Relaxed structures from a DFT study of CH3O adsorbed on Ru(10-15) precovered with 1.2 dmbd per nm²

They can include metastable forms and reference structures, such as a clean host or a free molecule. Learned potentials proposed many of the starting structures, and made any amorphous part.

A slab (C13H23ORu100), relaxed in rev-vdW-DF2 with the first 50 atoms held:
137
Lattice="14.2115 0 0 -6.4626 11.9131 0 0 0 25" pbc="T T F"
Ru 7.378 0.919 6
Ru 6.086 3.301 6
Ru 4.793 5.684 6
Ru 3.501 8.067 6
Ru 2.208 10.449 6
Ru 0.273 0.148 6.134
Ru -1.02 2.53 6.134
Ru -2.312 4.913 6.134
Ru -3.605 7.296 6.134
Ru -4.897 9.678 6.134
Ru 4.793 1.058 6.803
Ru 3.501 3.441 6.803
Ru 2.208 5.824 6.803
Ru 0.916 8.206 6.803
Ru -0.377 10.589 6.803
Ru 11.899 0.287 6.937
Ru 10.607 2.67 6.937
Ru 9.314 5.053 6.937
Ru 8.022 7.435 6.937
Ru 6.729 9.818 6.937
Ru 2.208 1.198 7.607
Ru 0.916 3.581 7.607
Ru -0.377 5.963 7.607
Ru -1.669 8.346 7.607
Ru -2.962 10.729 7.607
Ru 9.314 0.427 7.741
Ru 8.022 2.81 7.741
Ru 6.729 5.192 7.741
Ru 5.437 7.575 7.741
Ru 4.144 9.957 7.741
Ru -0.377 1.338 8.411
Ru -1.669 3.72 8.411
Ru -2.962 6.103 8.411
Ru -4.254 8.485 8.411
Ru -5.547 10.868 8.411
Ru 6.729 0.567 8.544
Ru 5.437 2.949 8.544
Ru 4.144 5.332 8.544
Ru 2.852 7.714 8.544
Ru 1.559 10.097 8.544
Ru 11.25 1.477 9.214
Ru 9.957 3.86 9.214
Ru 8.665 6.242 9.214
Ru 7.372 8.625 9.214
Ru 6.08 11.008 9.214
Ru 4.144 0.706 9.348
Ru 2.852 3.089 9.348
Ru 1.559 5.471 9.348
Ru 0.267 7.854 9.348
Ru -1.026 10.237 9.348
Ru 8.677 1.622 10.016
Ru 7.38 4.004 10.02
Ru 6.088 6.384 10.022
Ru 4.788 8.775 10.02
Ru 3.5 11.154 10.019
Ru 1.56 0.847 10.117
Ru 0.269 3.233 10.115
Ru -1.015 5.617 10.119
Ru -2.311 7.999 10.118
Ru -3.609 10.382 10.114
Ru 6.078 1.759 10.788
Ru 4.78 4.147 10.776
Ru 3.5 6.528 10.759
Ru 2.204 8.894 10.797
Ru 0.9 11.292 10.802
Ru 13.175 0.97 10.949
Ru 11.879 3.372 10.939
Ru 10.588 5.745 10.944
Ru 9.307 8.117 10.937
Ru 8.011 10.504 10.918
Ru 3.47 1.87 11.617
Ru 2.18 4.272 11.628
Ru -0.402 9.031 11.618
Ru 9.286 3.499 11.748
Ru 7.992 5.878 11.732
Ru 0.91 6.651 11.659
Ru 6.699 8.26 11.705
Ru 5.42 10.642 11.729
Ru -1.685 11.416 11.664
Ru 10.582 1.117 11.752
Ru 0.874 2.025 12.328
Ru -0.419 4.401 12.337
Ru -1.718 6.791 12.338
Ru -2.974 9.18 12.317
Ru -4.301 11.566 12.329
Ru 7.971 1.24 12.477
Ru 6.698 3.646 12.456
Ru 5.39 6.009 12.464
Ru 4.074 8.404 12.483
Ru 2.836 10.794 12.456
Ru 12.573 2.223 13.09
Ru 11.3 4.593 13.09
Ru 10.024 6.984 13.122
Ru 8.704 9.329 13.14
Ru 7.448 11.745 13.143
Ru 5.502 1.393 13.263
Ru 4.147 3.781 13.282
Ru 2.87 6.195 13.288
Ru 1.628 8.524 13.286
Ru 0.257 11.031 13.295
H 6.294 8.442 14.808
O 0.762 9.666 14.757
C 8.966 8.1 15.003
C 4.667 2.627 15.132
H 1.981 3 15.118
H -0.999 8.57 15.084
H 5.434 9.963 15.061
H 8.093 7.473 15.199
C 8.884 9.535 15.249
C 7.584 10.192 15.174
C 4.616 4.072 15.333
C 3.321 4.742 15.327
H 5.946 5.803 15.257
H 9.917 7.638 15.347
C 7.441 11.627 15.29
H 3.813 2.017 15.444
H 5.642 2.174 15.415
H 6.769 4.242 15.419
H 1.163 4.541 15.375
C 3.211 6.189 15.412
C 6.315 9.385 15.374
H -4.022 11.281 15.374
H -3.197 9.722 15.508
C 2.057 3.961 15.647
C -0.204 9.09 15.647
H 12.936 0.065 15.668
H 0.538 0.299 15.664
C 5.875 4.808 15.725
H 4.098 6.767 15.683
C -4.115 10.262 15.78
H 2.3 6.561 15.896
H 0.309 8.372 16.308
H -0.646 9.893 16.258
H 6.212 9.147 16.45
H 2.025 3.76 16.734
H 5.91 4.945 16.822
H -4.166 10.333 16.883

A slab (C13H23ORu100), relaxed in rev-vdW-DF2 with the first 50 atoms held:
137
Lattice="14.2115 0 0 -6.4626 11.9131 0 0 0 25" pbc="T T F"
Ru 7.378 0.919 6
Ru 6.086 3.301 6
Ru 4.793 5.684 6
Ru 3.501 8.067 6
Ru 2.208 10.449 6
Ru 0.273 0.148 6.134
Ru -1.02 2.53 6.134
Ru -2.312 4.913 6.134
Ru -3.605 7.296 6.134
Ru -4.897 9.678 6.134
Ru 4.793 1.058 6.803
Ru 3.501 3.441 6.803
Ru 2.208 5.824 6.803
Ru 0.916 8.206 6.803
Ru -0.377 10.589 6.803
Ru 11.899 0.287 6.937
Ru 10.607 2.67 6.937
Ru 9.314 5.053 6.937
Ru 8.022 7.435 6.937
Ru 6.729 9.818 6.937
Ru 2.208 1.198 7.607
Ru 0.916 3.581 7.607
Ru -0.377 5.963 7.607
Ru -1.669 8.346 7.607
Ru -2.962 10.729 7.607
Ru 9.314 0.427 7.741
Ru 8.022 2.81 7.741
Ru 6.729 5.192 7.741
Ru 5.437 7.575 7.741
Ru 4.144 9.957 7.741
Ru -0.377 1.338 8.411
Ru -1.669 3.72 8.411
Ru -2.962 6.103 8.411
Ru -4.254 8.485 8.411
Ru -5.547 10.868 8.411
Ru 6.729 0.567 8.544
Ru 5.437 2.949 8.544
Ru 4.144 5.332 8.544
Ru 2.852 7.714 8.544
Ru 1.559 10.097 8.544
Ru 11.25 1.477 9.214
Ru 9.957 3.86 9.214
Ru 8.665 6.242 9.214
Ru 7.372 8.625 9.214
Ru 6.08 11.008 9.214
Ru 4.144 0.706 9.348
Ru 2.852 3.089 9.348
Ru 1.559 5.471 9.348
Ru 0.267 7.854 9.348
Ru -1.026 10.237 9.348
Ru 8.675 1.614 10.018
Ru 7.378 4.003 10.025
Ru 6.086 6.388 10.022
Ru 4.796 8.772 10.018
Ru 3.507 11.15 10.014
Ru 1.563 0.847 10.112
Ru 0.269 3.222 10.123
Ru -1.02 5.608 10.117
Ru -2.311 8 10.123
Ru -3.595 10.374 10.116
Ru 6.083 1.754 10.766
Ru 4.789 4.133 10.775
Ru 3.49 6.517 10.796
Ru 2.202 8.905 10.795
Ru 0.916 11.294 10.79
Ru 11.875 3.366 10.922
Ru 10.584 5.757 10.943
Ru 8.019 10.509 10.948
Ru 13.174 0.979 10.958
Ru 9.292 8.13 10.957
Ru 3.472 1.886 11.625
Ru 2.166 4.275 11.615
Ru 10.592 1.123 11.725
Ru 9.281 3.494 11.709
Ru 7.99 5.878 11.728
Ru 0.896 6.649 11.655
Ru 6.709 8.256 11.73
Ru -0.403 9.034 11.658
Ru 5.426 10.656 11.722
Ru -1.69 11.432 11.654
Ru 0.87 2.002 12.337
Ru -0.406 4.389 12.328
Ru -1.683 6.802 12.32
Ru -4.251 11.567 12.308
Ru -3.023 9.159 12.35
Ru 7.973 1.232 12.476
Ru 6.684 3.612 12.467
Ru 5.405 6.02 12.459
Ru 4.089 8.376 12.478
Ru 2.807 10.768 12.473
Ru 12.603 2.215 13.149
Ru 11.272 4.594 13.144
Ru 10.026 6.972 13.129
Ru 8.714 9.377 13.14
Ru 7.456 11.7 13.136
Ru 1.61 8.584 13.231
Ru 0.33 10.95 13.227
Ru 5.45 1.408 13.295
Ru 4.141 3.798 13.284
Ru 2.877 6.221 13.269
O 7.699 10.344 14.693
H 9.229 3.081 14.829
H 5.864 9.351 14.895
C 10.402 5.503 15.001
H 10.035 1.532 15.083
H 2.321 2.369 15.118
C 3.454 4.836 15.14
C 11.402 3.208 15.18
C 11.563 4.657 15.249
H 9.403 5.113 15.213
C 12.526 2.304 15.293
C 4.509 2.561 15.338
C 4.643 4.014 15.337
H 6.818 4.205 15.254
H 10.536 6.557 15.33
H 3.176 0.852 15.402
C 5.666 1.691 15.418
C 10.034 2.587 15.393
H 2.479 4.447 15.448
H -0.473 4.803 15.355
H 5.945 5.737 15.422
H 3.595 5.903 15.421
H -1.328 6.346 15.498
C 6.664 9.799 15.512
H 12.293 1.305 15.68
C 3.168 1.921 15.658
H 6.635 2.125 15.676
H -0.73 2.694 15.656
C 5.943 4.678 15.727
C -1.374 5.281 15.768
H 5.494 0.719 15.896
H 6.235 10.604 16.132
H 7.096 9.026 16.168
H 9.784 2.634 16.47
H 2.975 2.017 16.742
H 6.081 4.629 16.824
H -1.334 5.198 16.87

A slab (C13H23ORu100), relaxed in rev-vdW-DF2 with the first 50 atoms held:
137
Lattice="14.2115 0 0 -6.4626 11.9131 0 0 0 25" pbc="T T F"
Ru 7.378 0.919 6
Ru 6.086 3.301 6
Ru 4.793 5.684 6
Ru 3.501 8.067 6
Ru 2.208 10.449 6
Ru 0.273 0.148 6.134
Ru -1.02 2.53 6.134
Ru -2.312 4.913 6.134
Ru -3.605 7.296 6.134
Ru -4.897 9.678 6.134
Ru 4.793 1.058 6.803
Ru 3.501 3.441 6.803
Ru 2.208 5.824 6.803
Ru 0.916 8.206 6.803
Ru -0.377 10.589 6.803
Ru 11.899 0.287 6.937
Ru 10.607 2.67 6.937
Ru 9.314 5.053 6.937
Ru 8.022 7.435 6.937
Ru 6.729 9.818 6.937
Ru 2.208 1.198 7.607
Ru 0.916 3.581 7.607
Ru -0.377 5.963 7.607
Ru -1.669 8.346 7.607
Ru -2.962 10.729 7.607
Ru 9.314 0.427 7.741
Ru 8.022 2.81 7.741
Ru 6.729 5.192 7.741
Ru 5.437 7.575 7.741
Ru 4.144 9.957 7.741
Ru -0.377 1.338 8.411
Ru -1.669 3.72 8.411
Ru -2.962 6.103 8.411
Ru -4.254 8.485 8.411
Ru -5.547 10.868 8.411
Ru 6.729 0.567 8.544
Ru 5.437 2.949 8.544
Ru 4.144 5.332 8.544
Ru 2.852 7.714 8.544
Ru 1.559 10.097 8.544
Ru 11.25 1.477 9.214
Ru 9.957 3.86 9.214
Ru 8.665 6.242 9.214
Ru 7.372 8.625 9.214
Ru 6.08 11.008 9.214
Ru 4.144 0.706 9.348
Ru 2.852 3.089 9.348
Ru 1.559 5.471 9.348
Ru 0.267 7.854 9.348
Ru -1.026 10.237 9.348
Ru 8.672 1.618 10.022
Ru 7.378 4.007 10.014
Ru 6.084 6.391 10.008
Ru 4.797 8.77 10.017
Ru 3.502 11.151 10.021
Ru 1.57 0.857 10.111
Ru 0.28 3.229 10.126
Ru -1.02 5.614 10.121
Ru -2.32 7.996 10.121
Ru -3.6 10.376 10.115
Ru 6.079 1.761 10.764
Ru 4.793 4.14 10.79
Ru 3.495 6.523 10.795
Ru 2.196 8.903 10.796
Ru 0.907 11.294 10.775
Ru 11.876 3.365 10.946
Ru 10.593 5.75 10.924
Ru 8.016 10.519 10.942
Ru 13.175 0.971 10.956
Ru 9.295 8.125 10.961
Ru -0.406 9.018 11.615
Ru -1.691 11.419 11.622
Ru 10.581 1.112 11.741
Ru 3.495 1.882 11.656
Ru 9.279 3.5 11.72
Ru 2.192 4.269 11.653
Ru 7.997 5.871 11.717
Ru 0.892 6.656 11.656
Ru 6.719 8.266 11.72
Ru 5.411 10.65 11.732
Ru 0.864 2 12.346
Ru -0.388 4.388 12.329
Ru -1.692 6.797 12.32
Ru -3.017 9.186 12.336
Ru -4.251 11.577 12.302
Ru 7.967 1.253 12.467
Ru 6.669 3.628 12.474
Ru 5.385 6.013 12.471
Ru 4.08 8.392 12.479
Ru 2.823 10.78 12.461
Ru 12.603 2.204 13.093
Ru 11.299 4.583 13.128
Ru 10.013 6.95 13.149
Ru 8.709 9.412 13.125
Ru 7.457 11.712 13.134
Ru 4.194 3.836 13.229
Ru 2.904 6.198 13.231
Ru 5.45 1.417 13.3
Ru 1.617 8.546 13.271
Ru 0.27 10.924 13.284
O 7.715 10.37 14.707
H 5.915 9.319 14.938
H 8.787 3.429 14.952
H 7.743 5.375 15.005
C 0.733 9.741 15.127
H -1.944 10.15 15.1
C -2.292 4.647 15.215
C 10.494 4.761 15.223
C 9.807 6.061 15.237
C -3.695 7.3 15.238
H 8.523 0.973 15.309
C 0.701 11.182 15.35
C -0.585 11.871 15.338
C 5.788 1.403 15.425
H 10.29 2.623 15.444
H -1.65 5.512 15.395
H -2.612 7.323 15.386
H -0.135 9.136 15.41
H 1.697 9.266 15.419
H -2.746 11.7 15.366
H 7.91 7.075 15.466
C 6.677 9.848 15.537
H 2.853 11.311 15.469
C 9.688 3.533 15.579
H -1.863 3.706 15.579
C 8.341 6.075 15.609
H -4.213 8.181 15.63
C -1.862 11.105 15.638
H 6.683 1.969 15.697
C 1.965 11.891 15.768
H 4.879 1.793 15.898
H 6.198 10.679 16.079
H 7.119 9.15 16.268
H 9.364 3.582 16.636
H 8.219 5.794 16.672
H -1.906 10.894 16.723
H 8.448 0.106 16.866

A slab (C13H23ORu100), relaxed in rev-vdW-DF2 with the first 50 atoms held:
137
Lattice="14.2115 0 0 -6.4626 11.9131 0 0 0 25" pbc="T T F"
Ru 7.378 0.919 6
Ru 6.086 3.301 6
Ru 4.793 5.684 6
Ru 3.501 8.067 6
Ru 2.208 10.449 6
Ru 0.273 0.148 6.134
Ru -1.02 2.53 6.134
Ru -2.312 4.913 6.134
Ru -3.605 7.296 6.134
Ru -4.897 9.678 6.134
Ru 4.793 1.058 6.803
Ru 3.501 3.441 6.803
Ru 2.208 5.824 6.803
Ru 0.916 8.206 6.803
Ru -0.377 10.589 6.803
Ru 11.899 0.287 6.937
Ru 10.607 2.67 6.937
Ru 9.314 5.053 6.937
Ru 8.022 7.435 6.937
Ru 6.729 9.818 6.937
Ru 2.208 1.198 7.607
Ru 0.916 3.581 7.607
Ru -0.377 5.963 7.607
Ru -1.669 8.346 7.607
Ru -2.962 10.729 7.607
Ru 9.314 0.427 7.741
Ru 8.022 2.81 7.741
Ru 6.729 5.192 7.741
Ru 5.437 7.575 7.741
Ru 4.144 9.957 7.741
Ru -0.377 1.338 8.411
Ru -1.669 3.72 8.411
Ru -2.962 6.103 8.411
Ru -4.254 8.485 8.411
Ru -5.547 10.868 8.411
Ru 6.729 0.567 8.544
Ru 5.437 2.949 8.544
Ru 4.144 5.332 8.544
Ru 2.852 7.714 8.544
Ru 1.559 10.097 8.544
Ru 11.25 1.477 9.214
Ru 9.957 3.86 9.214
Ru 8.665 6.242 9.214
Ru 7.372 8.625 9.214
Ru 6.08 11.008 9.214
Ru 4.144 0.706 9.348
Ru 2.852 3.089 9.348
Ru 1.559 5.471 9.348
Ru 0.267 7.854 9.348
Ru -1.026 10.237 9.348
Ru 8.675 1.622 10.017
Ru 7.38 4.002 10.022
Ru 6.086 6.386 10.025
Ru 4.79 8.776 10.018
Ru 3.504 11.156 10.014
Ru 1.557 0.85 10.122
Ru 0.271 3.229 10.112
Ru -1.018 5.623 10.115
Ru -2.308 7.995 10.123
Ru -3.609 10.38 10.117
Ru 6.072 1.757 10.796
Ru 4.782 4.146 10.775
Ru 3.494 6.527 10.766
Ru 2.21 8.908 10.791
Ru 0.91 11.289 10.795
Ru 11.888 3.374 10.949
Ru 9.304 8.117 10.943
Ru 8.005 10.501 10.922
Ru 13.174 0.98 10.959
Ru 10.589 5.738 10.957
Ru 3.472 1.87 11.616
Ru 2.181 4.267 11.625
Ru 10.599 1.12 11.723
Ru 9.287 3.505 11.728
Ru 7.992 5.875 11.728
Ru 0.906 6.647 11.654
Ru 6.697 8.26 11.709
Ru -0.402 9.033 11.657
Ru 5.425 10.649 11.725
Ru -1.694 11.424 11.655
Ru 0.858 2.023 12.337
Ru -0.379 4.429 12.307
Ru -1.725 6.771 12.35
Ru -2.972 9.179 12.321
Ru -4.299 11.566 12.329
Ru 7.958 1.244 12.478
Ru 6.7 3.633 12.46
Ru 5.38 6.017 12.467
Ru 4.085 8.394 12.476
Ru 2.8 10.78 12.473
Ru 12.581 2.255 13.137
Ru 11.32 4.577 13.14
Ru 10.021 6.987 13.129
Ru 8.706 9.329 13.144
Ru 7.436 11.739 13.149
Ru 1.604 8.602 13.227
Ru 0.319 10.964 13.232
Ru 5.494 1.401 13.27
Ru 4.151 3.782 13.286
Ru 2.859 6.183 13.296
O 11.573 3.193 14.691
H 6.322 8.432 14.824
H 9.742 2.191 14.885
C 8.992 8.098 14.998
C 4.653 2.637 15.141
H 1.968 3.014 15.114
H 5.461 9.952 15.077
H 8.12 7.472 15.206
C 8.914 9.532 15.249
C 7.611 10.185 15.179
C 4.605 4.081 15.341
C 3.31 4.753 15.339
H 5.935 5.811 15.275
H 9.948 7.635 15.33
C 7.464 11.62 15.292
H 3.797 2.027 15.447
H 5.627 2.179 15.422
H 6.758 4.25 15.427
H 1.151 4.554 15.387
C 3.2 6.197 15.421
C 6.344 9.376 15.388
H -3.991 11.278 15.368
C 10.549 2.62 15.506
H -3.162 9.719 15.503
H 12.961 0.056 15.678
H 0.561 0.297 15.658
C 2.045 3.97 15.651
C 5.864 4.814 15.738
H 4.087 6.777 15.688
C -4.082 10.259 15.774
H 2.286 6.576 15.892
H 10.989 1.823 16.129
H 10.131 3.404 16.159
H 6.245 9.14 16.465
H 2.013 3.759 16.736
H 5.899 4.945 16.836
H -4.131 10.331 16.877
